HfAgAuZn (F-43m)
functional: r²SCAN
450 nm reflectance: 41 %
550 nm reflectance: 42 %
633 nm reflectance: 53 %
650 nm reflectance: 56 %